First-principles data

orthorhombic Tl2SCl6 (Immm) was studied in PET-MAD-S 1.6 (machine-learned potential), where its formation energy equals -0.72 eV/atom. Within TM, tetragonal intermetallic Zr2Ta2Pt (I4/mmm) (remark: doubtful: it includes the strain energy of another functional's geometry) is found to have a formation energy of -0.39 eV/atom. Within r2SCAN+D3(BJ)+SOC, monoclinic Al4BAs3Sb2 (Cm) (remark: doubtful: it includes the strain energy of another functional's geometry) is found to have a formation energy of -0.27 eV/atom. Within PBEsol+SOC, cubic intermetallic PdAg3 (Pm-3m) is found to have a formation energy of -0.05 eV/atom. monoclinic ordered GaP0.5Sb0.5 (Cm) was studied in PBEsol+D3(BJ), where its formation energy equals -0.16 eV/atom. Within r²SCAN, cubic lead zinc telluride PbZn3Te4 (P-43m) is found to have a formation energy of -0.39 eV/atom. Within PET-OMAD-S (machine-learned potential), tetragonal intermetallic ZrAl2Ga (I4/mmm) is found to have a formation energy of -0.51 eV/atom. Within MS-B86bl, tetragonal barium titanium telluride Ba3Ti2Te6 (I4/mmm) (remark: doubtful: it includes the strain energy of another functional's geometry) is found to have a formation energy of -1.22 eV/atom. rhombohedral PbCdSeTe (R3m) was studied in SCAN (remark: doubtful: it includes the strain energy of another functional's geometry), where its formation energy equals -0.46 eV/atom. trigonal tantalum zirconium tungsten carbide TaZr2W3C3 (P3m1) was studied in r²SCAN, where its formation energy equals -0.39 eV/atom. Within LDA, Y4GeO8 (C2/m) (remark: doubtful: it includes the strain energy of another functional's geometry) is found to have a formation energy of -3.54 eV/atom. Within r2SCAN+D3(BJ), trigonal ordered In0.25Al0.75P0.75Sb0.25 (P3m1) is found to have a formation energy of -0.45 eV/atom.